Computed values

α-Al2O3, substitutional Ru impurity at the Al site, charge -2, spin 1/2, about C1 symmetry, nucleus: Ru with 6 O at 2.10 to 2.30 Å, part of the defect and with the most spin by r²SCAN on HSE06 geometries (remark: transition-metal guests' couplings missed their lab check; this charge is never the stable one; the orbital term is left out, and may be large) → ¹⁰¹Ru Fermi-contact hyperfine parameter 72.1 MHz, axial component b of the ¹⁰¹Ru hyperfine tensor (A∥ = A_iso + 2b) -33.8 MHz
rutile SnO2 (P42/mnm), Ru on Sn's site, charge +1, spin 3/2, about D2h symmetry, nucleus: Ru with 6 O at 1.95 to 1.98 Å, part of the defect and with the most spin by DD-PBE0 on HSE06 geometries (remark: transition-metal guests' couplings missed their lab check; the orbital term is left out, and may be large) → ¹⁰¹Ru Fermi-contact hyperfine parameter 69.0 MHz, axial component b of the ¹⁰¹Ru hyperfine tensor (A∥ = A_iso + 2b) -1.48 MHz